Computed values

Within DFT-PBEsol, AuSnSb (F-43m) is found to have a formation energy per atom of -0.07 eV per atom.

Al4Cu3Rh (Im-3m) was studied in RPA@r2SCAN, where its formation energy per atom equals -0.42 eV per atom.

Within MACE-MPA-0+D3(BJ) (machine-learned potential), O6ScTaZr (P4_2nm) is found to have a formation energy per atom of -3.43 eV per atom.

Within r2SCAN+D4, As2Ga4PSb (R3m) is found to have a formation energy per atom of -0.36 eV per atom.

CdNa2S2Se2Sn (C2) was studied in DFT (LDA) (remark: doubtful: it includes the strain energy of another functional's geometry), where its formation energy per atom equals -0.75 eV per atom.

Within HSE06+D3(BJ), BiPSb2Se4Te2 (Cm) (remark: doubtful: it includes the strain energy of another functional's geometry) is found to have a formation energy per atom of -0.15 eV per atom.

Ge4S2SeTe (R3m) was studied in DFT (LDA) (remark: doubtful: it includes the strain energy of another functional's geometry), where its formation energy per atom equals -0.24 eV per atom.

MgZnIn (F-43m) was studied in MS2, where its formation energy per atom equals -0.06 eV per atom.

Au2NbZr5 (P-4m2) was studied in BEEF-vdW, where its formation energy per atom equals -0.26 eV per atom.

CaGe2MgRh2 (P4mm) was studied in vdW-DF2 (remark: doubtful: it includes the strain energy of another functional's geometry), where its formation energy per atom equals -0.50 eV per atom.

Within DFT (LDA), S2Se4Sn3 (P3m1) is found to have a formation energy per atom of -0.37 eV per atom.

Cu2Al3 (I4/mmm) was studied in DFT-r2SCAN, where its formation energy per atom equals -0.13 eV per atom.

Within DFT-r2SCAN, LiNiScSi (F-43m) is found to have a formation energy per atom of -0.67 eV per atom.

BaMgSc2 (Fm-3m) was studied in rev-vdW-DF2, where its formation energy per atom equals 0.33 eV per atom.

Bi2NaO4Rb (C2) was studied in DFT-PBEsol, where its formation energy per atom equals -1.35 eV per atom.

In2Sb (P6_3/mmc) was studied in TM, where its formation energy per atom equals -0.03 eV per atom.

Within DFT (LDA), orthorhombic copper germanate (remark: not the ground state; doubtful: it includes the strain energy of another functional's geometry) is found to have a formation energy per atom of -1.45 eV per atom.

Ag2CdSe4Sn (I-42m) was studied in PET-MAD-S 1.6 (machine-learned potential), where its formation energy per atom equals -0.41 eV per atom. When Ag2CdSe4Sn (orthorhombic, Cmc21) is measured, the formation enthalpy is -300.8 kJ/mol, or -0.3897 eV/atom (298 K, EMF).

Within r2SCAN+SOC, AsRuZn (P4/nmm) is found to have a formation energy per atom of -0.24 eV per atom.

Within DFT-HSE06, ZrGa2 (Cmcm) is found to have a formation energy per atom of -0.51 eV per atom.

cubic sodium selenoantimonate was studied in DFT-HSE06, where its formation energy per atom equals -0.83 eV per atom.

Within WC, Ag4InSn (C2/m) (remark: doubtful: it includes the strain energy of another functional's geometry) is found to have a formation energy per atom of -0.01 eV per atom.

Within DFT-PBEsol, bridgmanite (magnesium metasilicate) is found to have a formation energy per atom of -2.74 eV per atom. Experiment gives it a formation enthalpy of -1457 kJ/mol (Mg-perovskite, 298 K).

Within RPA@r2SCAN, NbRuZr (I4mm) is found to have a formation energy per atom of -0.35 eV per atom.

Se2TaTe2Zr (P3m1) was studied in PET-OMat-S (machine-learned potential) (remark: doubtful: it includes the strain energy of another functional's geometry), where its formation energy per atom equals -0.81 eV per atom.

Nb3W3Mo3Mn2Fe (Imm2) was studied in DFT-HSE06 (remark: doubtful), where its formation energy per atom equals 0.19 eV per atom.

Within DFT-r2SCAN, CaCoH6Na (F-43m) is found to have a formation energy per atom of -0.49 eV per atom.

NiP4Pd3Ru4 (P-43m) was studied in DFT-HSE06, where its formation energy per atom equals -0.62 eV per atom.

Within PET-OMat-S (machine-learned potential), RuSn2 (I4/mcm) is found to have a formation energy per atom of -0.13 eV per atom.

GaHBr (Immm) was studied in DFT-r2SCAN, where its formation energy per atom equals -0.38 eV per atom.

Within DFT-HSE06, NiP2O6 (nickel metaphosphate) (C2/m) is found to have a formation energy per atom of -1.99 eV per atom.

Within optB88-vdW, AlAu2Cu9 (P-3m1) (remark: doubtful: it includes the strain energy of another functional's geometry) is found to have a formation energy per atom of -0.06 eV per atom.